At the LDA level, a (11-20)-oriented Ba4N2HBr surface (R-3m) (thickness t = 8.0 Å) shows an ionization energy of 1.84 eV.

At the HISS level, a nanosheet of Ti2Hf3S4Se6 shows an ionization energy of 6.41 eV.